Computed values

Compound; System; Theory; Remark; Isotropic ¹¹⁵In hyperfine coupling [MHz]; Principal ¹¹⁵In hyperfine value (smallest in size) [MHz]; Principal ¹¹⁵In hyperfine value (middle in size) [MHz]; Principal ¹¹⁵In hyperfine value (largest in size) [MHz]
amorphous InGaZnO4 (a-InGaZnO4); "In atom (neighbours O at 2.05, 2.06, 2.06 and 2.07 Å; H at 1.98 Å; nearest metal Zn at 2.98 Å; 1.98 Å from the defect) at interstitial H (charge 0; as H on metal; nearest metals Zn at 1.6 Å, In at 2.0 Å, Zn at 2.5 Å, Zn at 2.7 Å and Ga at 3.0 Å)"; r2SCAN; "a learned potential made the glass; the structure isn't a minimum in HSE06; this method's Ga and In couplings were 30 to 70% too small in two measured radicals; the isotropic part lacks core polarization; this form is never the stable one in HSE06"; -217; -198; -221; -234